Simulation summary

| crystal | space group | method | magnetic moment [μB/atom] |
|---|---|---|---|
| Sr4SnN4 | P-1 | r2SCAN+rVV10 | 0.00 |
| Sb2OSe2 | C2/m | r2SCAN+rVV10 | 0.00 |
| anti-Ruddlesden–Popper Ca4Bi2O | - | HSE06 | 0.00 |
| Cu12Al3Si | P4/mmm | r2SCAN | 0.00 |